Calculated properties

formula, functional, remark, "harmonic ΔG_ads at 200 °C, 10 Pa [eV]", "harmonic ΔG_ads at 300 °C, 10 Pa [eV]", "harmonic ΔG_ads at 400 °C, 10 Pa [eV]"
Al(CH3)ClI adsorbed on Al/Cu-terminated η2-CuAl(001) (axes b < c < a), RPBE//rev-vdW-DF2, the same calculation in rev-vdW-DF2 missed its lab check on binding energies, 0.12, 0.39, 0.67
SiCl3I adsorbed on Ni/Si-terminated NiSi(010) (axes b < a < c), optB88-vdW//rev-vdW-DF2, the same calculation in rev-vdW-DF2 missed its lab check on binding energies, 0.57, 0.82, 1.07